Ca4CeN4 (C2/m, no. 12) by r2SCAN => net magnetic moment μ 0.00 μB/atom
monoclinic Lu2O3 by r2SCAN => net magnetic moment μ 0.00 μB/atom
Zr5NiSn3 (P6_3/mcm, no. 193) by r2SCAN => net magnetic moment μ 0.00 μB/atom
Ag8Bi7NbF32 (I4/mmm, no. 139) by r2SCAN0 (remark: the magnetic order is undecided) => net magnetic moment μ 0.04 μB/atom
AgV4O10 (Cm, no. 8) by r2SCAN (remark: the magnetic order is undecided) => net magnetic moment μ 0.07 μB/atom
CaPtIn2 (Cmcm) by r2SCAN => net magnetic moment μ 0.00 μB/atom
Ir3Zn8 (C2/m, no. 12) by r2SCAN => net magnetic moment μ 0.00 μB/atom
Ti2B (R-3m, no. 166) by r2SCAN => net magnetic moment μ 0.00 μB/atom
dolomite-type BaSn(BO3)2 by r2SCAN => net magnetic moment μ 0.00 μB/atom
Cr2ZrO8 (P-3m1, no. 164) by r2SCAN+rVV10 => net magnetic moment μ 0.00 μB/atom
Y18Cu6TiSi5S42 (R3, no. 146) by HSEsol => net magnetic moment μ 0.00 μB/atom
ZrMoMn (Imma) by r2SCAN => net magnetic moment μ 0.00 μB/atom
CeAuAl3 (I4mm, no. 107) by r2SCAN (remark: the magnetic order is undecided) => net magnetic moment μ 0.00 μB/atom
AuI (P4_2/ncm, no. 138) by r2SCAN+rVV10 => net magnetic moment μ 0.00 μB/atom
HfZr2N2 (C2/m) by r2SCAN => net magnetic moment μ 0.00 μB/atom
Y3Zr5N8 (R-3m, no. 166) by r2SCAN => net magnetic moment μ 0.00 μB/atom
Bi2Si3O9 (P6_3/m, no. 176) by r2SCAN+rVV10 => net magnetic moment μ 0.00 μB/atom
CaAg6Al2 (P4/mmm) by r2SCAN => net magnetic moment μ 0.00 μB/atom
Ca2Ga3 (Immm, no. 71) by r2SCAN => net magnetic moment μ 0.00 μB/atom
BaAgSn3 (I4mm) by r2SCAN+rVV10 => net magnetic moment μ 0.00 μB/atom
Hf3CoGe3 (C2/m, no. 12) by r2SCAN => net magnetic moment μ 0.00 μB/atom
In32AsP31 (P-43m, no. 215) by r2SCAN+rVV10 => net magnetic moment μ 0.00 μB/atom
B2 TiCo by r2SCAN => net magnetic moment μ 0.45 μB/atom
FeIr7 (P4/mmm, no. 123) by r2SCAN => net magnetic moment μ 0.00 μB/atom
AgMnF4 (P2_1/c, no. 14) by r2SCAN (remark: the magnetic order is undecided) => net magnetic moment μ 0.67 μB/atom
PbMg4Ti5O16 (Cm) by r2SCANh => net magnetic moment μ 0.00 μB/atom
TiNb7 (I4/mmm, no. 139) by r2SCAN => net magnetic moment μ 0.00 μB/atom
orthorhombic MgSiN2 by r2SCAN+rVV10 => net magnetic moment μ 0.00 μB/atom
Ba16Te7SeO40 (P-1, no. 2) by r2SCANh => net magnetic moment μ 0.00 μB/atom
SrV4O10 (P-1) by r2SCAN+U (remark: the magnetic order is undecided) => net magnetic moment μ 0.13 μB/atom
SrBiO2(NO3) (Cm, no. 8) by r2SCAN => net magnetic moment μ 0.00 μB/atom
CrMn2B4 (Immm, no. 71) by r2SCAN => net magnetic moment μ 0.50 μB/atom